Crystal & Symmetry & System & Theory & Result \\
\hline
Cs3AgH4 & Imm2 & - & PET-OMat-S (machine-learned potential) & formation energy per atom -0.11 eV per atom \\
Ge2H12Al2N2 & P21/c & - & HSE06+BSE & Eb^exc of the direct-exciton ground state 0.852 eV; lowest dipole-allowed exciton energy 3.621 eV; n_BSE(589 nm) 2.006 \\
Cu3VO4 & P-3m1 & on the lattice of Cu3PO4 & r2SCAN+D3(BJ) & mean nearest-neighbour (NN) spacing 1.787 Å; avg. NN distance at the V site (4 neighbors) 1.727 Å \\
InAlW2O8 & P-3m1 & - & AM05 & volume 16.7 Å^3/atom \\